Calculated properties

MoSeTe (No. 164), constrained to the ZrSeTe lattice; hybrid DFT (HSE06); max. atomic spin moment m_s: 2.199 μB
TiCu₂Al (No. 216); SevenNet-0 (machine-learned potential); incompressibility: 138 GPa
In₂Ga₄PSb₅ (No. 156); SevenNet-l3i5+D3(BJ) (machine-learned potential); VRH shear modulus G: 17.26 GPa; Hill-averaged Young's modulus: 45.61 GPa; elastic constant C11: 63.93 GPa; elastic constant C12: 29.25 GPa; elastic constant C13: 28.53 GPa; elastic constant C33: 84.17 GPa
RbMg₄P₂Bi (No. 166); optB86b-vdW; electron effective mass m*: 0.12 mₑ
ordered CsCo₂Se₁.₅S₀.₅ (No. 38); hybrid DFT (HSE06); magnetic moment per atom: 1.00 μ_B/atom
NiAs-type ScTe, (112̄0) biaxial strain, ε = +1%; DFT (r2SCAN); unit-cell parameter a: 4.158 Å; c lattice constant: 6.992 Å; ρ: 5.526 g/cm³; nearest-neighbor distance averaged over all atoms: 2.957 Å; distance from scandium to the closest atom in its first coordination shell: 2.957 Å; longest Sc bond length in the first coordination shell: 2.968 Å [expt.: unstrained ScTe (NiAs type, P63/mmc): a = 4.12, c = 6.748 Å; unstrained ScTe (hexagonal, P63/mmc): density 5.65 g/cm³ (298 K)]
TiWNbC₃ (No. 156); hybrid DFT (HSE06); incompressibility: 336 GPa
Ti₂Pt₂NiCuAl₂ (No. 115), at a pressure of 10 GPa; optB86b-vdW; N(E) within ~0.2 eV of E_F: 0.615 states/eV per atom
BaPdH6 (R-3m); DFT-PBEsol; harmonic mean of the directional hole effective masses: 0.518 mₑ; VRH shear modulus G: 19.11 GPa; Hill-averaged Young's modulus: 48.12 GPa; elastic constant C11: 64.83 GPa; elastic constant C12: 16.84 GPa
Ti₄Fe (No. 87); DFT-PBEsol; wavenumber of the lowest-lying optical phonon at the Brillouin zone centre (negative if imaginary): 93.09 cm^-1
ScAlWO6 (P-31c); N12; volume: 10.2 A^3/atom
Ta₄Au (No. 87), (110) biaxial strain, ε = -1%; DFT (r2SCAN); c lattice constant: 3.456 Å; ρ: 17.27 g/cm³; nearest-neighbor distance averaged over all atoms: 2.815 Å; distance from gold to the closest atom in its first coordination shell: 2.877 Å; longest Au bond length in the first coordination shell: 3.456 Å; perpendicular strain ε_⊥ along the (110) normal: 1.206 %
CaLaLiS₃ (No. 12); DFT (r2SCAN); wavenumber of the lowest-lying optical phonon at the Brillouin zone centre (negative if imaginary): 64.79 cm^-1; mean high-frequency relative permittivity: 5.162; orientationally averaged refractive index in the long-wavelength limit: 2.272
MgZnCdSeTe₂ (No. 5); DFT-PBEsol; longitudinal sound velocity v_l (polycrystalline): 3.655 km s⁻¹; isotropic aggregate V_S: 1.812 km s⁻¹; θ_D^el: 196.1 K
LaCo₂Al (No. 166), constrained to the LaPd₂Al lattice; rSCAN; magnetic moment per atom: 0.80 μ_B/atom
ordered NaGa₀.₅Al₀.₅O₂ (No. 82); MACE-MPA-0 (machine-learned potential); incompressibility: 74 GPa